{"formula": "amorphous HfO2/amorphous InGaZnO4 heterostructure", "case": "Ga atom (bonded to 4 O at 1.82 to 1.92 Å; 3.4 Å from the defect's centre; 4.1 Å into the amorphous InGaZnO4 from the interface) at an O vacancy (charge +2; 2.4 Å into the amorphous InGaZnO4 from the interface) in a stack", "xc": "HSE06 hybrid DFT", "remark": "one small model of the interface; includes a wider rearrangement of the stack; atoms move off their sites", "intrinsic-atomic-orbital (IAO) charge of Ga (ground state) [e]": 1.10}
{"formula": "NbN", "sg": "P-6m2", "case": "dissolved Cr, rich limits set by the pure elements or spontaneous vacancies, ignoring other compounds", "xc": "PBEsol on r2SCAN geometries", "remark": "the same calculation in r2SCAN missed its lab check", "equilibrium activation energy of diffusion by Nb vacancies, from its most stable site (Nb-rich) [eV]": 6.67, "equilibrium activation energy of diffusion by Nb vacancies, from its most stable site (N-rich) [eV]": 4.01}
{"formula": "amorphous In-Zn-O with In:Zn = 2:1", "case": "In atom (bonded to 5 O; 3.33 Å from the defect) at interstitial H (charge -1; as H on metal; nearest metals Zn at 1.7 Å, In at 2.0 Å, Zn at 2.5 Å, In at 3.1 Å and In at 3.3 Å)", "xc": "r2SCAN meta-GGA", "remark": "not checked against measurements; a learned potential made the glass; usually not the lowest form at this charge; includes a lasting rearrangement of the glass; without the cell's charged background, about 0.2 eV higher per unit of positive charge; with the core hole its sign may differ", "initial-state In 1s binding-energy shift (relative to its element's mean in the defect-free film) [eV]": -0.27, "initial-state In 1s binding-energy shift (relative to the same atom without the defect) [eV]": -0.02}
{"formula": "4H-SiC", "case": "antisite C on the Si sublattice adjacent to vanadium replacing Si, 4H polytype, charge -1, spin 1, on the quasi-cubic site of Si and the quasi-cubic site of Si, about C1 symmetry, nucleus: C with 4 C at 1.61 to 1.68 Å, part of the defect, 3.06 Å from the atom with the most spin", "xc": "r2SCAN on HSE06 geometries", "net spin on the atom (in its Voronoi cell) [electrons]": 0.021}
{"formula": "hydroxylated m-ZrO2(-111) at a bridging OH coverage of 4.5 nm⁻²", "case": "Ta atom (in C10H31N5Ta; bonded to 5 N, and to O of the surface) of reacted Ta(NMe2)5 (turned into C10H31N5Ta (with H from the slab, on O)), at a coverage of 0.75/nm²", "xc": "r2SCAN+rVV10", "remark": "other products may be lower", "shortest bond length Ta-N [Å]": 2.00, "longest bond length Ta-N [Å]": 2.36, "bond length Ta-O (to the surface) [Å]": 2.13, "height above the adsorbate-free surface's top heavy atom [Å]": 2.9}
{"formula": "the reaction Mo(CO)6* → Mo(CO)5* + CO* on Mo(321) precovered with 10.8 H per nm²", "case": "1.67 nm² cell", "xc": "harmonic transition-state theory on r2SCAN+rVV10//rev-vdW-DF2", "remark": "the same calculation in rev-vdW-DF2 missed its lab check on clean surfaces' barriers; it may split as it lands; the saddle has no imaginary mode on a rigid slab; may be too fast, as any rise to the separated fragments isn't counted", "log10 of the forward rate constant in s⁻¹ (200 °C)": 12.0, "log10 of the forward rate constant in s⁻¹ (300 °C)": 12.0, "log10 of the forward rate constant in s⁻¹ (400 °C)": 12.1}
{"formula": "W", "sg": "Im-3m", "case": "Hf solute", "xc": "r2SCAN meta-GGA", "remark": "this method missed its lab check on differences between solutes", "equilibrium activation energy of diffusion by vacancies, from its most stable site [eV]": 5.41}
{"formula": "zincblende Si0.5Ge0.5", "sg": "F-43m", "case": "point defect Ag_Si, an ordered alloy, charge 0, spin 1/2, about Cs symmetry, nucleus: Ge with 3 Si at 2.35 to 2.40 Å and 1 Ag at 2.51 Å, 4.02 Å from the atom with the most spin", "xc": "r2SCAN on HSE06 geometries", "remark": "not the lowest state that a search found; not HSE06's ground state; may be spin-contaminated; sensitive to the k-mesh", "net spin on the atom (in its Voronoi cell) [electrons]": -0.196}